Calculated properties

r2SCAN meta-GGA run on Sc3Se2S2 [C2/m] finished: single-axis rms displacement u_rms (Sc, 0 K) = 0.047 Å, single-axis rms displacement u_rms (Se, 0 K) = 0.041 Å, single-axis rms displacement u_rms (S, 0 K) = 0.049 Å
r2SCAN meta-GGA run on Cu2BeSnS4 [I-42m] (remark: signs depend on the cell's orientation) finished: piezoelectric charge constant (d14) = 2.8 pC/N, piezoelectric charge constant (d36) = 0.5 pC/N
r2SCAN meta-GGA run on B2 VRu [Pm-3m, no. 221] finished: maximum phonon wavenumber = 313 1/cm, arithmetic mean of the phonon frequencies = 170 1/cm, Debye temperature from the mean lattice vibrational frequency = 326 K, widest phononic band gap = 0 1/cm, ZPE = 31.7 meV/atom, specific heat cv at 298 K = 0.308 kJ/(kg K)
r2SCAN meta-GGA run on Na3BeAlSi2O8 [P21212, no. 18] finished: single-axis rms displacement u_rms (Na, 0 K) = 0.065 Å, single-axis rms displacement u_rms (Be, 0 K) = 0.059 Å, single-axis rms displacement u_rms (Al, 0 K) = 0.044 Å, single-axis rms displacement u_rms (Si, 0 K) = 0.041 Å, single-axis rms displacement u_rms (O, 0 K) = 0.058 Å